formula; symmetry; system; method; remark; result; observed
L10 TiAl; -; at 3 GPa; DFT (PBE); -; "lattice parameter a 2.801 Å; length of lattice vector c 4.031 Å; D_calc 3.932 g/cm3; average nearest-neighbor distance 2.801 Å; shortest Ti–neighbor distance in the first coordination shell 2.801 Å; longest Ti–X distance (X = first-shell neighbor) 2.825 Å"; "TiAl (tetragonal P4/mmm): a = 2.831, c = 4.067 Å (phase in multiphase Ta-doped Ti-Al alloy, XRD Rietveld refinement); TiAl (γ, tetragonal, P4/mmm) at ambient pressure: density 3.84 g/cm³"
Li2HfWO6; P4/m; -; WC; -; calculated minimum direct energy gap 2.244 eV; -
SnZnO2; P-4m2; -; DFT (LDA); -; DOS near EF (about ±0.2 eV) 0.082 states/eV per atom; -
ScInGa2N4; Pm; -; MACE-MPA-0 (machine-learned potential); -; atomic volume 13 Å3/atom; -
HfZrSe4; R-3m; at 6 GPa; DFT (PBEsol); -; atomic volume 20 Å3/atom; -
TiVO4; I-4m2; -; SevenNet-0 (machine-learned potential); without LO-TO splitting; highest-frequency Γ mode without LO–TO splitting 482 cm^-1; -
BiSbSeTe2; -; 2D sheet, +3% uniaxial strain along a shortest lattice vector, other dimensions held; DFT (PBEsol); -; calculated minimum direct energy gap 0.899 eV; -
spinel HgCr2S4; -; -1% uniaxial strain along [001]; PET-OMat-S (machine-learned potential); -; "E_strain 0.306 meV per atom; uniaxial stress σ (positive in tension) -0.518 GPa"; -
Ga5AlN6; R3; +0.8% uniaxial strain along [0001]; GFN1-xTB (tight binding); -; atomic volume 13 Å3/atom; -
ZrWN2; P4/mmm; -; DFT (PBEsol); -; formation enthalpy -0.9 eV/atom; -
SrCaAsI; Pmm2; +1% biaxial strain in the (001) plane, other dimensions held; DFT (PBEsol); -; effective mass of electrons 0.26 m₀; -
AgBSi; P63/mmc; at 5 GPa; DFT (PBE); -; atomic volume 14 Å3/atom; -
BeO; F-43m; -; DFT (LDA); -; calculated minimum direct energy gap 7.681 eV; BeO (P63mc): band gap 10.5 eV (300 K, average over anisotropy)
Mg4PCl5; P-62m; -; optB88-vdW; -; atomic volume 25 Å3/atom; -
NaAg3Fe4F12; Pm; -; PBE+U; -; net magnetization 0.0 Bohr magnetons per atom; -
berlinite (AlPO4); P3121; -1.5% uniaxial strain along [11-20]; PBE0@PBE; -; calculated minimum direct energy gap 8.504 eV; -